B hopping between interstitial positions in TiN (titanium mononitride) (space group Fm-3m) (rate-limiting transition state for 3D diffusion, B adjacent to 2 N) was studied in r2SCAN, where its nearest B–N separation equals 1.40 angstrom, its distance from B to the nearest ideal N lattice site equals 1.50 angstrom and its B jump distance equals 1.68 angstrom.
Within r2SCAN, B hopping between interstitial positions in TaN (tantalum mononitride) (space group P-6m2) (at rest B takes a site of N and pushes that atom out, at the highest saddle for diffusion within the (001) plane, B next to 2 N) is found to have a nearest B–N separation of 1.51 angstrom, a distance from B to the nearest ideal N lattice site of 1.37 angstrom and a B jump distance of 1.09 angstrom.